{"compound": "solid Al2(tBu)4(N2H4)(N2H2)", "system": "crystal of discrete molecules packed in C2/c, 2 f.u. in the primitive cell", "method": "rev-vdW-DF2", "density [g/cm³]": 1.092, "lattice constant along the unique axis [Å]": 5.751}
{"compound": "freestanding (1̄11)-oriented monoclinic ZrO₂ (P21/c) thin film with a thickness of 6 cation layers", "system": "adsorbate-free, 2 Y substituted for Zr and 1 O removed per 44 Å² cell, Y one cation layer below the outermost", "method": "r2SCAN on r2SCAN+rVV10 geometries", "remark": "the same calculation in r2SCAN+rVV10 missed its lab check", "segregation energy from the film's middle (negative if favorable) [eV per Y]": -0.250}
{"compound": "bcc Mo Σ13 (510)[001] symmetric tilt grain boundary containing Ti", "system": "area per solute atom of 0.76 nm²", "method": "DFT-PBEsol", "remark": "only its sign in r2SCAN was checked against measurements", "Rice-Wang change in the work of separation per solute atom (negative if embrittling) (solute at its most stable site on either fracture surface) [eV]": -0.16}
{"compound": "gaseous ZnBr2", "system": "name: zinc dibromide", "method": "ωB97M-V without VV10//ωB97X-D3(BJ)", "dipole moment [D]": 0.00}
{"compound": "reaction Ti(N(CH3)2)3Cp(g) + 2 SiH2I2(g) → TiSi2(s) + CpH(g) + 3 CH3NCH2(g) + H2(g) + 4 HI(g)", "method": "rev-vdW-DF2", "remark": "this method missed its lab check, putting depositions too far uphill", "electronic reaction energy [eV]": 6.55, "reaction free energy with each gas at 1 bar (200 °C) [eV]": 1.90, "reaction free energy with each gas at 1 bar (300 °C) [eV]": 1.07, "reaction free energy with each gas at 1 bar (400 °C) [eV]": 0.24}
{"compound": "reduced-density amorphous InGaZnO₄ (ρ = 5.53 g cm⁻³)", "system": "O atom (neighbours Ga at 1.82 Å (which has 4 O), In at 2.07 Å (4 O), In at 2.20 Å (5 O); 2.48 Å from the defect) at interstitial H (charge -1; as H on metal; nearest metals In at 2.0 Å, In at 2.0 Å, Zn at 2.4 Å, Zn at 2.9 Å and In at 3.1 Å)", "method": "DFT-r2SCAN", "remark": "not checked against measurements; a learned potential made the glass; usually not the lowest form at this charge; without the cell's charged background, about 0.2 eV higher per unit of positive charge; with the core hole its sign may differ", "initial-state O 1s binding-energy shift (relative to its element's mean in the defect-free film) [eV]": -0.27, "initial-state O 1s binding-energy shift (relative to the same atom without the defect) [eV]": -0.42}
{"compound": "the gas-phase dissociative ionization e⁻ + SnF4(NH3) → SnF3(NH3)⁺ + F + 2 e⁻", "method": "r2SCAN-D4//ωB97X-D3(BJ)", "remark": "not checked against measurements", "thermochemical threshold energy at 0 K [eV]": 12.59}
{"compound": "reaction Al(CH₃)₃* + IrF₆* → Al(CH₃)₃F* + IrF₅* on the Al/Ir-terminated IrAl(110) surface", "method": "harmonic transition-state theory on r2SCAN+rVV10//rev-vdW-DF2", "remark": "the same calculation in rev-vdW-DF2 missed its lab check on barriers; a bond is so stretched that an adsorbate may be little more than its pieces; the surface itself rearranges; the barrier may be far too high, as the path may not begin at the reactant's lowest pose; only an estimate, as no saddle converged", "log10 of the forward rate constant in s⁻¹ (200 °C, per site at unit coverages)": 7.2, "log10 of the forward rate constant in s⁻¹ (300 °C, per site at unit coverages)": 7.9, "log10 of the forward rate constant in s⁻¹ (400 °C, per site at unit coverages)": 8.4}